formula & case & theory & remark & result \\
\hline
amorphous phase of In-Ga-Zn-O with 1:1:4 cation stoichiometry & O atom (bonded to 1 Ga and 3 Zn; 3.91 Å from the defect) at interstitial H (charge +1; as a hydroxyl; nearest metals Zn at 2.3 Å, Ga at 2.4 Å, Zn at 2.5 Å, Ga at 2.6 Å and Zn at 3.1 Å) & LAK on r2SCAN geometries & such values missed their lab check; a learned potential made the glass; includes a lasting rearrangement of the glass & NQCC C_Q for ¹⁷O 2.74 MHz \\
amorphous phase of In-Ga-Zn-O with 3:1:1 cation stoichiometry & O atom (bonded to 2 In, 1 Ga and 1 Zn; 2.71 Å from the defect) at interstitial H (charge -1; as a hydroxyl; nearest metals Zn at 2.3 Å, In at 2.4 Å, In at 2.5 Å, In at 3.0 Å and In at 3.2 Å) & LAK on r2SCAN geometries & such values missed their lab check; a learned potential made the glass; it may ionize in a larger cell; metals trap two of the electrons, and in HSE06 such forms are almost never as stable as charge +1 & NQCC C_Q for ¹⁷O 1.63 MHz \\
low-density non-crystalline InGaZnO$_4$ (mass density 5.53 g/cm³) & O atom (bonded to 1 In, 1 Ga and 1 Zn; 3.34 Å from the defect) at an O vacancy with one H 2.5 Å away (charge -1; as H on metal; the missing O was bonded to 4 In; the metals nearest to the vacant site are In at 1.9 Å, In at 2.0 Å, In at 2.5 Å, In at 2.7 Å and Ga at 3.6 Å) & r²SCAN & such values missed their lab check; a learned potential made the glass; metals trap two of the electrons, and in HSE06 such forms are almost never as stable as charge +1; includes a lasting rearrangement of the glass & NQCC C_Q for ¹⁷O 5.52 MHz; electric field gradient asymmetry parameter 0.31 \\
amorphous phase of In-Ga-Zn-O with 1:2:1 cation stoichiometry & O atom (neighbours Ga at 1.81 Å (which has 4 O), In at 2.07 Å (4 O), In at 2.42 Å (6 O); 2.03 Å from the defect) at an O vacancy (charge +2; the missing O was bonded to 1 In and 2 Ga; nearest metals Ga at 2.0 Å, In at 2.4 Å, Ga at 3.0 Å, Ga at 3.1 Å and Ga at 3.2 Å) & LAK on r2SCAN geometries & such values missed their lab check; a learned potential made the glass & NQCC C_Q for ¹⁷O 5.75 MHz; electric field gradient asymmetry parameter 0.37 \\
amorphous phase of In-Ga-Zn-O with 1:3:6 cation stoichiometry & O atom (bonded to 1 Ga and 2 Zn; 3.03 Å from the defect) at an O vacancy (charge 0; the missing O was bonded to 4 Zn; nearest metals Zn at 1.6 Å, Zn at 1.8 Å, Zn at 1.9 Å, Zn at 2.6 Å and Ga at 3.5 Å) & r²SCAN & such values missed their lab check; a learned potential made the glass & NQCC C_Q for ¹⁷O 4.63 MHz; electric field gradient asymmetry parameter 0.02 \\
a-Ga-Zn-O (cation ratio Ga:Zn = 2:1) & O atom (bonded to 2 Ga and 1 Zn at 1.83 to 1.94 Å), pristine, quenched model 5 & HSE06 on r2SCAN geometries & such values missed their lab check; a learned potential made the glass & NQCC C_Q for ¹⁷O 5.36 MHz \\
a-Ga-Zn-O (cation ratio Ga:Zn = 1:1) & O atom (bonded to 2 Ga and 1 Zn; 3.10 Å from the defect) at an O vacancy holding one H (charge +1; as H on metal; the missing O was bonded to 1 Ga and 2 Zn; nearest metals Ga at 1.7 Å, Zn at 2.0 Å, Zn at 2.2 Å, Zn at 2.9 Å and Zn at 3.8 Å) & HSE06 on r2SCAN geometries & such values missed their lab check; a learned potential made the glass & NQCC C_Q for ¹⁷O 5.02 MHz \\
amorphous phase of In-Ga-Zn-O with 3:2:1 cation stoichiometry & O atom (bonded to 1 In, 2 Ga and 1 Zn; 3.03 Å from the defect) at interstitial H (charge -1; as a hydroxyl; nearest metals Ga at 2.4 Å, Ga at 2.5 Å, Zn at 2.5 Å, In at 2.7 Å and In at 2.7 Å) & HSE06 on r2SCAN geometries & such values missed their lab check; a learned potential made the glass; it may ionize in a larger cell; metals trap two of the electrons, and in HSE06 such forms are almost never as stable as charge +1 & NQCC C_Q for ¹⁷O -2.73 MHz \\
amorphous phase of In-Ga-Zn-O with 3:1:2 cation stoichiometry & O atom (bonded to 1 In and 2 Ga; to 2 In and 2 Ga without the defect; 3.03 Å from the defect) at an O vacancy (charge +2; the missing O was bonded to 1 In, 1 Ga and 1 Zn; nearest metals Zn at 1.8 Å, Ga at 2.0 Å, In at 2.6 Å, In at 3.3 Å and In at 3.4 Å) & HSE06 on r2SCAN geometries & such values missed their lab check; a learned potential made the glass; the structure isn't a minimum in HSE06 & NQCC C_Q for ¹⁷O 5.55 MHz \\
amorphous phase of In-Ga-Zn-O with 2:1:3 cation stoichiometry & O atom (bonded to 2 In and 1 Zn at 1.94 to 2.15 Å), pristine, quenched model 3 & HSE06 on r2SCAN geometries & such values missed their lab check; a learned potential made the glass; the sign means little, as η is near 1 & NQCC C_Q for ¹⁷O 2.72 MHz \\
a-In-Zn-O (cation ratio In:Zn = 2:1) & O atom (bonded to 2 In and 2 Zn; 4.00 Å from the defect) at interstitial H (charge -1; as a hydroxyl; nearest metals In at 2.6 Å, In at 2.8 Å, In at 2.8 Å, In at 2.8 Å and In at 3.2 Å) & HSE06 on r2SCAN geometries & such values missed their lab check; a learned potential made the glass; it may ionize in a larger cell; metals trap two of the electrons, and in HSE06 such forms are almost never as stable as charge +1; includes a lasting rearrangement of the glass & NQCC C_Q for ¹⁷O 5.11 MHz \\
a-Ga-Zn-O (cation ratio Ga:Zn = 5:1) & O atom (bonded to 1 Ga and 2 Zn; 3.59 Å from the defect) at interstitial H (charge -1; as H on metal; nearest metals Ga at 1.5 Å, Zn at 2.2 Å, Ga at 2.7 Å, Ga at 3.0 Å and Ga at 3.3 Å) & r²SCAN & such values missed their lab check; a learned potential made the glass; usually not the lowest form at this charge; includes a lasting rearrangement of the glass & NQCC C_Q for ¹⁷O 5.24 MHz; electric field gradient asymmetry parameter 0.46 \\